Simulation summary

Compound	System	Functional	Remark	Result
gas-phase reaction Rh(iPr-amd)(CO)2 + NH3 → Rh(NH2)(CO)2 + HiPr-amd	iPr-amd: N,N'-diisopropylacetamidinato	transition-state theory on PBE0-D3(BJ)	not checked against measurements; the saddle lies below the separated products; the barrier from the reactants' complex may be much higher	log10 of the pseudo-first-order rate constant in s⁻¹ at 100 Pa of co-reactant and 300 °C -2.7; log10 of the pseudo-first-order rate constant in s⁻¹ at 100 Pa of co-reactant and 400 °C -0.8
gas-phase reaction RuBr3 + NH3 → RuBr2(NH2) + HBr	-	transition-state theory on CCSD(T)//PBE0-D3(BJ)	not checked against measurements; the program warned about an electronic state; the products need a change of spin; the barrier from the reactants' complex may be much higher	log10 of the pseudo-first-order rate constant in s⁻¹ at 100 Pa of co-reactant and 200 °C -3.1; log10 of the pseudo-first-order rate constant in s⁻¹ at 100 Pa of co-reactant and 300 °C -2.0; log10 of the pseudo-first-order rate constant in s⁻¹ at 100 Pa of co-reactant and 400 °C -1.2